Computed values

1. clean β-Si$_3$N$_4$(0001) slab, Si atom (bonded to H and 3 N, and to N of the surface) of intact adsorbed SiH(NMe2)3, θ = 0.67 nm⁻²: HSE06 ΔSCF on r2SCAN+rVV10 geometries (remark: its lab check passed, but had no case like this; the surface is metastable, as it has a lower form; at best metastable, as a reacted form is lower) Si 2p3/2 binding energy (referenced to the vacuum level of the adsorbate-free surface, calibrated to one measured line) 108.20 eV, silicon 2p3/2 core-electron binding energy shift (ΔCEBE) from the same level in the substrate 1.39 eV
2. Hf adatom on Fe(100): RPBE nearest-neighbour distance to Fe at the preferred adsorption site 2.53 Å, vertical distance above the outermost atom of the clean surface, at the minimum-energy site 1.53 Å, Bader charge at the lowest-energy site 0.67 e, size of the adatom's Hirshfeld spin moment at its lowest-energy binding site 0.95 μB
3. hydroxylated α-cristobalite SiO$_2$(101) with 4.9 single silanols per nm², reaction O-ZnMe* + H → O-Zn(CH2)* + H2 (hydrogen abstraction by a radical; following O-H* + ZnMe2 → O-ZnMe* + CH4; the grafted Zn is bonded to one O of the surface), 1.63 nm² surface cell: r2SCAN+rVV10 Bader charge of the reacting C atom at the transition state -0.42 e
4. ferroelectric orthorhombic hafnium(IV) oxide, H–C complex (H$_{\mathrm{i}}$–C$_{\mathrm{O}}$), charge 0, spin 1/2, on the O site with 3 Hf at a mean 2.10 Å, about C1 symmetry, nucleus: O with 4 Hf at 2.14 to 2.28 Å and 1 H at 2.34 Å, 2.73 Å from the atom with the most spin: hybrid DFT (HSE06) (remark: this charge is never the stable one; the electron may be partly the host's own) ¹⁷O Fermi contact term -8.26 MHz, anisotropic part b of the ¹⁷O hyperfine interaction (A∥ = a$_{iso}$ + 2b) -3.35 MHz, C$_Q$(¹⁷O) -1.43 MHz, η 0.34, spin density integrated over the atom's Voronoi cell 0.020 electrons, site-projected net spin of s character (PAW sphere) 0.001 electrons
5. AlN(10-10), with one NH2 on each top Al and one H on each top N, band of the Al-N stretch of NH2 bonded to Al (one mode per cell), 0.9 nm² cell: rev-vdW-DF2 average interatomic distance in the bonds that stretch 1.844 Å
6. h-BN-like ZnO with 8.33% In and 4.17% compensating vacancies on the cation sublattice, constrained to be planar, fully relaxed Zn$_{42}$In$_4$O$_{48}$ supercell, one special quasi-random structure: DFT-PBEsol (remark: not checked against measurements) unit-cell dimension a 3.437 Å, unit-cell dimension along the c axis 4.516 Å
7. (111)-oriented germanium in which every top surface atom carries one H atom, etch step (*Ge)GeCl3 → *GeCl + GeCl2(g) (GeCl2 leaving), 1.25 nm² surface cell: transition-state theory on RPBE//r2SCAN+rVV10 (remark: r2SCAN+rVV10 missed its lab check on barriers) log10 rate constant for passage through the transition state (s⁻¹, T = 25 °C) -3.0, log10 rate constant for passage through the transition state (s⁻¹, T = 250 °C) 3.8, log10 rate constant for passage through the transition state (s⁻¹, T = 600 °C) 7.4
8. InGaZnO$_4$ in the R3m structure with 11.1% V occupancy of the Zn positions (dopant density 1.4×10²¹ cm⁻³), layered Ga/Zn ordering, periodically repeated neutral impurities, r2SCAN lattice of the pure host crystal, spin-orbit coupling not included: DFT (r2SCAN) (remark: not checked against measurements) E$_F$ − E$_{CBM}$ of the pure host at equal electron concentration with a homogeneous compensating background charge 1.344 eV